Simulation summary

One He atom in amorphous phase of Al3O3N (one amorphous cell, at its Al4N1O3 ring bottleneck, nearest atom 0.97 Å from the center in the gas-free matrix, minimum penetrant–matrix distance He–O 1.87 Å) was studied in PBE0-D3(BJ) on r²SCAN+rVV10 geometries (remark: not checked against measurements; a learned potential made the glass; bonds of the glass change), where its permeation energy barrier ΔE_perm (top of the easiest pathway through the glass, with the free gas as zero) equals 2.13 eV and its diffusion barrier (highest point on the lowest-barrier path through the glass, relative to the lowest-energy site) equals 1.81 eV.
one Zn atom on free-standing graphene with a divacancy whose 4 rim atoms are each terminated by one H was studied in RPBE on r²SCAN+rVV10 geometries (remark: not checked against measurements), where its ΔE‡ for passage through the sheet, relative to the landing site equals 3.02 eV.
Zr on Al's site in zinc-blende AlP (space group F-43m) was studied in r²SCAN with HSE06 band edges + a polaron self-interaction correction (remark: such peaks were too low in GaN; this method missed its lab check on levels), where its Eem (radiative h⁺ capture, initial charge 0) equals 1.57 eV.
An O atom (neighbours Ga at 1.81 Å (which has 4 O), In at 2.18 Å (7 O), In at 2.21 Å (6 O), In at 2.63 Å (5 O); 2.59 Å from the defect) at interstitial H (charge -1; as H on metal; nearest metals In at 1.9 Å, In at 2.0 Å, Ga at 2.8 Å, Ga at 3.0 Å and In at 3.1 Å) in a-In–Ga–Zn–O with cation ratio In:Ga:Zn = 10:1:1 was studied in r²SCAN ΔSCF (remark: not checked against measurements; a learned potential made the glass; usually not the lowest form at this charge; without the cell's charged background, about 0.2 eV higher per unit of positive charge), where its ΔEB(O 1s) with respect to the pristine-film O average equals 0.11 eV.
(cyclopentadienyl)tris(dimethylamido)hafnium adsorbed on a full inhibitor layer of methanesulfonic acid (bound by MeSO3H → CH3SO3* + ½ H2; 5.4 per nm²) on bare Cu(111) (1.48 nm² cell, gas at 10 Pa) was studied in transition-state theory on optB88-vdW//r²SCAN+rVV10 (remark: not checked against measurements; the reference layer relaxed to a lower form; with estimated vibrations), where its log10 θ_mol,eq (fractional, non-reactive) at 250 °C equals -7.1.
Within LDA on r²SCAN+rVV10 geometries, an orthorhombic (Pca2_1) Hf0.5Zr0.5O2(111) ferroelectric capacitor with Ru(0001) electrodes at zero bias (6 cation planes thick, ordered alloy, hcp Ru strained to fit the film, abrupt single-domain model, polarization counted from cubic fluorite, with 1 O added for each outermost cation at its top interface, polarized toward the top interface) (remark: not checked against measurements) is found to have a ΔΦBn (top interface, vs. stoichiometric interface) of 0.54 eV.
Within HSE06-D3(BJ)//r²SCAN+rVV10, the reaction [C4H4N]* + Hf(NMe2)4 → NMe2* + [C4H4N]Hf(NMe2)3 (Hf(NMe2)4 = tetrakis(dimethylamido)hafnium) at a full inhibitor layer of pyrrole (bound by pyrrole + OH* → C4H4N* + H2O; 3.3 per nm²) on amorphous HfO2 with 6.7 OH per nm² (1.19 nm² cell) (remark: not checked against measurements; in the adsorbed product the ligand only bridges to the surface; one patch of a glass that a learned potential made; other bonds change too) is found to have a reaction energy with the products still adsorbed, referenced to the separated reactants of -0.58 eV.
Ga_N defect in a freestanding h-BN monolayer was studied in hybrid DFT (HSE06) (remark: such sites, shapes and spins missed their lab check), where its total spin magnetization for charge state +1 equals 1 μ_B, its separation between the Ga atom and its closest neighbour, B, for q = +1 equals 2.31 Å, its q_Bader(Ga), charge state +1 equals 0.50 e, its total spin magnetization for charge state 0 equals 0.0 μ_B, its separation between the Ga atom and its closest neighbour, B, for q = 0 equals 2.13 Å and its q_Bader(Ga), charge state 0 equals 0.31 e.